Computed values

| Crystal | Symmetry | System | Theory | Remark | Result |
|---|---|---|---|---|---|
| YInSe3 | Cmc2_1, #36 | - | HSE06+D3 | - | cell volume per atom 28 Å³ per atom |
| I-Cu2WSe4 | - | - | vdW-DF-cx | - | theoretical bandgap 1.2 eV |
| Ca2Sb2Te5 | P-3m1, #164 | - | r2SCAN+rVV10 | - | bulk modulus 34 GPa |
| ScPO4 | C222_1, #20 | - | r2SCAN meta-GGA | - | highest zone-centre vibrational wavenumber excluding the longitudinal-optical (LO) shift 1208 cm^-1; strongest IR line intensity at 770–1250 cm⁻¹ normalized to the sum over the entire spectrum 27 %; integrated intensity of the strongest infrared band in the 770–1250 cm⁻¹ region 1849 km/mol per formula unit; total IR intensity per unit volume between 770 and 1250 cm⁻¹ 42.89 km/mol per Å³; ν of the strongest IR band within 770–1250 cm⁻¹ 1031 cm^-1 |
| SrCu2O2 | I4_1/amd, #141 | compare: mixture | RPBE against the same mixture relaxed again | - | RPBE energy relative to the mixture of competing phases -12 meV per atom |
| CsHgTl | Pnma, #62 | - | r2SCAN meta-GGA | - | net magnetic moment μ 0.0 μ_B/atom |
| CsGdSiS4 | P212121 | - | time-dependent r2SCAN | - | position of the main maximum of −Im(1/ε) in TD-DFT 20.1 eV |
| Tb2Mo2C3 | C2/m, #12 | - | r2SCAN meta-GGA | - | crystal density 8.67 g/cm^3; decomposition energy (negative if stable) -53 meV per atom; N(EF) 0.21 per eV per atom |
| Ca4LaTe5 | I4/mmm, #139 | - | r2SCAN meta-GGA | - | difference in reflectivity between polarization directions at a wavelength of 633 nm 3 points; mean imaginary relative permittivity ε″ due to interband transitions in the 800–2500 nm range 3.1; mean absorption cross section per unit volume of a small sphere in water at wavelengths from 700 to 1350 nm 5.4 μm² per μm³; mean absorption cross section per unit volume of a small sphere in water at wavelengths from 400 to 700 nm 2.1 μm² per μm³ |
| AgMg2AlSe4 | I-42m | - | Boltzmann equation in r2SCAN | - | average κL at 300 K (BTE, r2SCAN) 2.72 W/(m K); worst-direction phonon thermal conductivity kph at 300 K (Boltzmann transport, r2SCAN) 2.67 W/(m K); r2SCAN Boltzmann-transport lattice thermal conductivity anisotropy (highest/lowest direction) at 300 K 1.03; mean phonon Γ/ω at 300 K (r2SCAN BTE) 1.98 %; proportion of κL due to wave-like phonon tunnelling at 300 K (Boltzmann equation, r2SCAN) 3.71 % |
| BaSm2PtO5 | P4/mbm, #127 | - | a thermal average over PBEsol's bands (fitted to HSE06's) | - | electron conductivity effective mass (HSE06) 0.697 m0 |
| Sr2VCl6 | C2/m, #12 | - | r2SCAN+U+rVV10 | - | cell volume per atom 27 Å³ per atom |
| YCrB4 | Pbam | - | r2SCAN meta-GGA | without scattering by electrons or spins | r2SCAN phonon thermal conductivity in the a direction at 300 K from Boltzmann transport theory 49.25 W/(m K); κph(300 K) parallel to b from the Peierls–Boltzmann equation at the r²SCAN level 46.53 W/(m K); κL along c at 300 K (r2SCAN-BTE) 58.63 W/(m K); average lattice thermal conductivity κL at 300 K without isotope scattering (Boltzmann transport equation, r2SCAN) 53.23 W/(m K); largest eigenvalue of κ_lat (r2SCAN, phonon BTE, T = 300 K) 58.63 W/(m K) |
| Zr4AlN2 | P63/mmc | - | r2SCAN meta-GGA | - | theoretical bandgap 0.0 eV |
| chalcopyrite NaPN2 | I-42d, #122 | temperature: 300, grain: 20, mass of: Na, mass: 6.9 | Boltzmann equation in r2SCAN, with Na's mass set to 6.9 | - | orientationally averaged lattice thermal conductivity κ_lat with boundary scattering in 20 nm grains and the mass of one element changed (r²SCAN-BTE, T = 300 K) 9.17 W/(m K) |
| BaGa2Sb2O7 | R32, #155 | - | HSE06 hybrid DFT | - | cell volume per atom 18 Å³ per atom |